NbVS3Te [P3m1, trigonal]
functional: rVV10+SOC
net magnetization: 0.13 μB/atom

Ni4MnGe3 [Im-3m, cubic]
functional: DFT-r2SCAN
remark: not the ground state
net magnetization: 0.56 μB/atom

CrRh4CuGa2 [P4/mmm, tetragonal], under an applied pressure of 10 GPa
functional: DFT-HSE06
net magnetization: 0.00 μB/atom

Cs2MoOF5 [I4mm, tetragonal], ε_biax = -3.6% in the (001) plane
functional: DFT-PBEsol
net magnetization: 0.11 μB/atom

ReRhCoSi [F-43m, cubic], fixed MnRhCoSi cell
functional: PBEsol+SOC
net magnetization: 0.30 μB/atom

V3Zn [Pm-3n, cubic], fixed V3Au cell
functional: DFT-PBEsol
net magnetization: 0.35 μB/atom

OsAlO4 [P21/c, monoclinic]
functional: PBEsol+SOC
net magnetization: 0.07 μB/atom

Zr2CrN [P-3m1, trigonal]
functional: DFT-HSE06
net magnetization: 0.00 μB/atom

ZrCrAu8 [P4/m, tetragonal]
functional: DFT (LDA)
net magnetization: 0.34 μB/atom

MgMnPd4Au2N2 [I4/mmm]
functional: DFT-PBEsol
remark: not the ground state
net magnetization: 0.34 μB/atom

Tl2NiBr5 [I4mm, tetragonal]
functional: DFT-r2SCAN
net magnetization: 0.12 μB/atom

K3Pr2YS6 [C2/m, monoclinic]
functional: DFT-HSE06
net magnetization: 0.33 μB/atom